{"formula": "ilmenite-type LN", "xc": "PBEsol", "remark": "doubtful: it includes the strain energy of another functional's geometry", "energy relative to the R-3c structure [meV/atom]": 1.45}
{"formula": "YAlO3", "sg": "R-3c", "case": "started as R3c", "xc": "MACE-MPA-0 (machine-learned potential)", "energy relative to the R-3c structure [meV/atom]": 0.00}
{"formula": "In2O3", "sg": "Pnma", "xc": "SevenNet-l3i5 (machine-learned potential)", "energy relative to the R-3c structure [meV/atom]": 192.1}
{"formula": "lanthanum aluminum oxide", "sg": "I4/mcm", "xc": "PBEsol", "energy relative to the R-3c structure [meV/atom]": 0.20}